Calculated properties

## hydroxylated α-Al₂O₃(0001) slab carrying 15.3 bridging OH groups per square nanometer of surface, Al atom (bonded to 3 O and Al of the surface) of the adsorbed product of the step O-H* + (O)2AlCl* → (O)3Al* + HCl (earlier: AlCl3 monomer binds at O-H and loses Cl as HCl, then the grafted group loses Cl as HCl to another O-H), surface coverage 0.73 nm⁻²
HSE06 ΔSCF on r2SCAN+rVV10 geometries results
remark: its lab check passed, but had no case like this; its calibration, in a metal, may not carry over; the product may have lower forms
Al 2p3/2 BE (vs. E_vac of the adsorbate-free surface, one-point calibration to experiment): 77.37 eV